DFT results

MoN(0001)/w-AlN(0001)/MoN(0001) junction in short circuit with N termination of both electrodes, t_FE = 8 cation layers, MoN (NiAs type) strained to match the FE, single domain, abrupt metal/FE interfaces; r²SCAN+rVV10 (remark: not checked against measurements; an electrode reconstructed); out-of-plane zero-field polarization of the structure in the film's middle (counted from the layered hexagonal structure) 137.3 μC/cm²; electric displacement field in the film's middle 139.1 μC/cm²; out-of-plane strain in the film's middle (relative to the bulk at the same in-plane lattice) 0.2 %
short-circuited metal-insulator-metal stack (metal: Al(111), insulator: wurtzite Al0.67Sc0.33N(0001)), 8 cation planes thick, ordered alloy with zigzag chains of the rarer cation, fcc Al strained to fit the film, abrupt single-domain model, with 1/3 O added for each outermost cation at its top interface, polarized toward the top interface; r²SCAN+rVV10 (remark: not checked against measurements; an electrode reconstructed); out-of-plane zero-field polarization of the structure in the film's middle (counted from the layered hexagonal structure) 105.9 μC/cm²; electric displacement field in the film's middle 105.5 μC/cm²; out-of-plane strain in the film's middle (relative to the bulk at the same in-plane lattice) -0.1 %
(0001)-oriented wurtzite-type Al0.67Sc0.33N between Re(0001) electrodes at zero bias, thickness: 8 cation planes, alloy ordering: zigzag chains of the minority cation, electrodes: hcp Re strained to the film, model: abrupt, single-domain; r²SCAN+rVV10 (remark: not checked against measurements); out-of-plane zero-field polarization of the structure in the film's middle (counted from the layered hexagonal structure) 107.7 μC/cm²; electric displacement field in the film's middle 107.9 μC/cm²; out-of-plane strain in the film's middle (relative to the bulk at the same in-plane lattice) 0.3 %; mean out-of-plane polar cation-anion offset in the bulk 0.50 Å
tetragonal BaTiO3(001) film (space group P4mm) between two short-circuited MoO2-terminated SrMoO3(001) electrodes, 17 cation planes with BaO outermost, SrMoO3 (Pm-3m perovskite) strained to the film's in-plane cell, sharp-interface monodomain model; r²SCAN+rVV10 (remark: not checked against measurements; carriers spilled into the film in r2SCAN+rVV10, so barriers and fields reflect a pinned band edge, not the interface); out-of-plane zero-field polarization of the structure in the film's middle 24.9 μC/cm²; electric displacement field in the film's middle 24.0 μC/cm²
short-circuited VN(111)/Hf0.5Zr0.5O2(001)/VN(111) capacitor with a polar Pca2_1 film and N-terminated electrodes, cation-ordered monodomain film of 8 cation layers, rocksalt VN electrodes strained to the film lattice, sharp interfaces, P relative to cubic fluorite; r²SCAN+rVV10 (remark: not checked against measurements; an electrode reconstructed); out-of-plane zero-field polarization of the structure in the film's middle (counted from cubic fluorite) 70.3 μC/cm²; out-of-plane strain in the film's middle (relative to the bulk at the same in-plane lattice) -0.9 %
a shorted capacitor of polar (Pca21) ZrO2 (111) between Al(111) electrodes, 6 cation planes thick, fcc Al strained to fit the film, abrupt single-domain model, polarization counted from cubic fluorite; r²SCAN+rVV10 (remark: not checked against measurements); out-of-plane zero-field polarization of the structure in the film's middle (counted from cubic fluorite) 33.8 μC/cm²; electric displacement field in the film's middle 34.2 μC/cm²; out-of-plane strain in the film's middle (relative to the bulk at the same in-plane lattice) -0.1 %; mean out-of-plane polar cation-anion offset in the bulk 0.17 Å
hexagonal wurtzite Al0.67Sc0.33N(0001) slab between the Al-terminated (001) surfaces of two IrAl electrodes shorted together, 8-cation-plane alloy film, zigzag-chain minority-cation order, CsCl-type IrAl strained to match, abrupt contacts, single-domain state; r²SCAN+rVV10 (remark: not checked against measurements; the electrode is strained by up to 5.7%); out-of-plane zero-field polarization of the structure in the film's middle (counted from the layered hexagonal structure) 113.0 μC/cm²; electric displacement field in the film's middle 116.6 μC/cm²; out-of-plane strain in the film's middle (relative to the bulk at the same in-plane lattice) 0.8 %
short-circuited metal-insulator-metal stack (metal: Nb(110), insulator: wurtzite AlN(0001)), 8-cation-layer monodomain film, abrupt interfaces, body-centered cubic niobium strained to match; r²SCAN+rVV10 (remark: not checked against measurements); out-of-plane zero-field polarization of the structure in the film's middle (counted from the layered hexagonal structure) 136.6 μC/cm²; electric displacement field in the film's middle 138.0 μC/cm²; out-of-plane strain in the film's middle (relative to the bulk at the same in-plane lattice) 0.0 %; mean out-of-plane polar cation-anion offset in the bulk 0.59 Å
tetragonal KNbO3(001) film (space group P4mm) between two short-circuited NiO2-terminated LaNiO3(001) electrodes, 17 cation planes with KO outermost, LaNiO3 (Pm-3m perovskite) strained to the film's in-plane cell, sharp-interface monodomain model; r²SCAN+rVV10 (remark: not checked against measurements; carriers spilled into the film in r2SCAN+rVV10, so barriers and fields reflect a pinned band edge, not the interface); out-of-plane zero-field polarization of the structure in the film's middle 28.6 μC/cm²
a shorted capacitor of wurtzite AlN (0001) between Pd(111) electrodes, 8 cation planes thick, fcc Pd strained to fit the film, abrupt single-domain model; r²SCAN+rVV10 (remark: not checked against measurements); out-of-plane zero-field polarization of the structure in the film's middle (counted from the layered hexagonal structure) 134.2 μC/cm²; electric displacement field in the film's middle 133.3 μC/cm²; out-of-plane strain in the film's middle (relative to the bulk at the same in-plane lattice) -0.1 %; mean out-of-plane polar cation-anion offset in the bulk 0.59 Å
a shorted capacitor of tetragonal (P4mm) PbTiO3 (001) between RuO2-ended SrRuO3(001) electrodes, 17 cation planes thick, ending in PbO, cubic perovskite SrRuO3 strained to fit the film, abrupt single-domain model, with Sr in place of all the outermost cations at its top interface, polarized toward the top interface; r²SCAN+rVV10 (remark: not checked against measurements; carriers spilled into the film in r2SCAN+rVV10, so barriers and fields reflect a pinned band edge, not the interface); out-of-plane zero-field polarization of the structure in the film's middle 53.4 μC/cm²; electric displacement field in the film's middle 50.6 μC/cm²
ferroelectric Pca2_1 Hf0.5Zr0.5O2(111) film sandwiched between Ru(0001) electrodes under short-circuit conditions, 6 cation planes thick, ordered alloy, hcp Ru strained to fit the film, abrupt single-domain model, polarization counted from cubic fluorite, with 1/2 O removed for each outermost cation at its top interface, polarized away from the top interface; r²SCAN+rVV10 (remark: not checked against measurements); out-of-plane zero-field polarization of the structure in the film's middle (counted from cubic fluorite) 36.6 μC/cm²; electric displacement field in the film's middle 37.8 μC/cm²; out-of-plane strain in the film's middle (relative to the bulk at the same in-plane lattice) -0.1 %; mean out-of-plane polar cation-anion offset in the bulk 0.17 Å
a shorted capacitor of wurtzite GaN (0001) between Mo(110) electrodes, 8 cation planes thick, bcc Mo strained to fit the film, abrupt single-domain model; r²SCAN+rVV10 (remark: not checked against measurements; a band edge is near the Fermi level in r2SCAN+rVV10, so carriers may spill into the film); out-of-plane zero-field polarization of the structure in the film's middle (counted from the layered hexagonal structure) 136.6 μC/cm²; electric displacement field in the film's middle 139.9 μC/cm²
metal-ferroelectric-metal stack of (001)-oriented P4mm BaTiO3 and Cr(001) electrodes at zero bias, 16 cation planes thick, ending in TiO2 below and BaO above, bcc Cr strained to fit the film, single domain, polarized away from the top interface, reached by spontaneous reversal from the opposite polarity; r²SCAN+rVV10 (remark: not checked against measurements; carriers spilled into the film in r2SCAN+rVV10, so barriers and fields reflect a pinned band edge, not the interface); out-of-plane zero-field polarization of the structure in the film's middle 36.4 μC/cm²; electric displacement field in the film's middle 37.2 μC/cm²
hexagonal wurtzite AlN(0001) slab between the Ti-terminated (111) surfaces of two TiC electrodes shorted together, MFM stack with abrupt interfaces, single-domain FE of 8 cation layers, rock-salt-phase TiC strained to the FE lattice; r²SCAN+rVV10 (remark: not checked against measurements); out-of-plane zero-field polarization of the structure in the film's middle (counted from the layered hexagonal structure) 137.2 μC/cm²; electric displacement field in the film's middle 139.2 μC/cm²; out-of-plane strain in the film's middle (relative to the bulk at the same in-plane lattice) 0.1 %; mean out-of-plane polar cation-anion offset in the bulk 0.59 Å
short-circuited TaN(111)/Hf0.5Zr0.5O2(001)/TaN(111) capacitor with a polar Pca2_1 film and Ta-terminated electrodes, cation-ordered monodomain film of 8 cation layers, rocksalt TaN electrodes strained to the film lattice, sharp interfaces, P relative to cubic fluorite; r²SCAN+rVV10 (remark: not checked against measurements; an electrode reconstructed); out-of-plane zero-field polarization of the structure in the film's middle (counted from cubic fluorite) 61.5 μC/cm²; electric displacement field in the film's middle 63.2 μC/cm²; out-of-plane strain in the film's middle (relative to the bulk at the same in-plane lattice) -0.4 %
HfO2(001) thin-film capacitor (polar Pca2_1 phase) with TaN(001) electrodes at zero bias (short circuit), 8 cation layers, rock-salt TaN strained to match the film, abrupt interfaces, single domain, polarization referenced to cubic fluorite; r²SCAN+rVV10 (remark: not checked against measurements; the electrode is strained by up to 6.4%; an electrode reconstructed); out-of-plane zero-field polarization of the structure in the film's middle (counted from cubic fluorite) 47.9 μC/cm²; electric displacement field in the film's middle 46.1 μC/cm²; out-of-plane strain in the film's middle (relative to the bulk at the same in-plane lattice) 0.2 %
short-circuited metal-insulator-metal stack (metal: W(110), insulator: wurtzite AlN(0001)), 6-cation-layer monodomain film, abrupt interfaces, body-centered cubic tungsten strained to match; r²SCAN+rVV10 (remark: not checked against measurements; the film is so thin that its interfaces distort its middle); out-of-plane zero-field polarization of the structure in the film's middle (counted from the layered hexagonal structure) 138.1 μC/cm²; electric displacement field in the film's middle 141.1 μC/cm²; out-of-plane strain in the film's middle (relative to the bulk at the same in-plane lattice) 0.3 %
a shorted capacitor of polar (Pca21) Hf0.5Zr0.5O2 (001) between Nb(110) electrodes, 8 cation planes thick, ordered alloy, bcc Nb strained to fit the film, abrupt single-domain model, polarization counted from cubic fluorite; r²SCAN+rVV10 (remark: not checked against measurements); out-of-plane zero-field polarization of the structure in the film's middle (counted from cubic fluorite) 53.7 μC/cm²; electric displacement field in the film's middle 53.1 μC/cm²; out-of-plane strain in the film's middle (relative to the bulk at the same in-plane lattice) -0.1 %; mean out-of-plane polar cation-anion offset in the bulk 0.29 Å
zero-bias (short-circuit) wurtzite AlN(0001) capacitor with two SrO-terminated SrIrO3(001) contacts, 8 cation layers thick, cubic perovskite SrIrO3 strained to match the film, single domain with abrupt interfaces; r²SCAN+rVV10 (remark: not checked against measurements; an electrode reconstructed; carriers spilled into the film in r2SCAN+rVV10, so barriers and fields reflect a pinned band edge, not the interface); out-of-plane zero-field polarization of the structure in the film's middle (counted from the layered hexagonal structure) 125.6 μC/cm²; electric displacement field in the film's middle 118.3 μC/cm²
shorted TiN/KNbO3/TiN ferroelectric capacitor (tetragonal P4mm film, all layers (001)-oriented), 17 cation planes thick, ending in KO, rock-salt TiN strained to fit the film, abrupt single-domain model, polarity named as it started; r²SCAN+rVV10 (remark: not checked against measurements; the electrode is strained by up to 6.0%; the film lost most of its polarization as it relaxed; carriers spilled into the film in r2SCAN+rVV10, so barriers and fields reflect a pinned band edge, not the interface); out-of-plane zero-field polarization of the structure in the film's middle 8.6 μC/cm²
short-circuited metal-insulator-metal stack (metal: Pd(111), insulator: wurtzite Al0.67Sc0.33N(0001)), 8 cation monolayers, chemically ordered with zigzag rows of the minor cation, single-domain state, abrupt contacts to fcc Pd strained onto the film; r²SCAN+rVV10 (remark: not checked against measurements); out-of-plane zero-field polarization of the structure in the film's middle (counted from the layered hexagonal structure) 104.5 μC/cm²; electric displacement field in the film's middle 103.8 μC/cm²; out-of-plane strain in the film's middle (relative to the bulk at the same in-plane lattice) -0.2 %; mean out-of-plane polar cation-anion offset in the bulk 0.50 Å
metal-ferroelectric-metal stack of (001)-oriented P4mm PbZr0.5Ti0.5O3 and Ag(001) electrodes at zero bias, 17 cation planes thick, ending in (Zr,Ti)O2, ordered alloy, fcc Ag strained to fit the film, abrupt single-domain model; r²SCAN+rVV10 (remark: not checked against measurements; a band edge is near the Fermi level in r2SCAN+rVV10, so carriers may spill into the film); out-of-plane zero-field polarization of the structure in the film's middle 73.0 μC/cm²
ferroelectric Pca2_1 ZrO2(001) film sandwiched between Mo(110) electrodes under short-circuit conditions, 8-cation-layer film, bcc-Mo strained to the film lattice, abrupt monodomain model, polarization referenced to the cubic fluorite phase; r²SCAN+rVV10 (remark: not checked against measurements); out-of-plane zero-field polarization of the structure in the film's middle (counted from cubic fluorite) 53.4 μC/cm²; electric displacement field in the film's middle 52.9 μC/cm²; out-of-plane strain in the film's middle (relative to the bulk at the same in-plane lattice) -0.1 %; mean out-of-plane polar cation-anion offset in the bulk 0.29 Å
a shorted capacitor of tetragonal (P4mm) BaTiO3 (001) between Pt(001) electrodes, 16 cation planes thick, ending in TiO2 below and BaO above, fcc Pt strained to fit the film, abrupt single-domain model, polarized toward the top interface; r²SCAN+rVV10 (remark: not checked against measurements); out-of-plane zero-field polarization of the structure in the film's middle 39.3 μC/cm²; electric displacement field in the film's middle 40.3 μC/cm²; out-of-plane strain in the film's middle (relative to the bulk at the same in-plane lattice) 0.5 %; mean out-of-plane polar cation-anion offset in the bulk 0.14 Å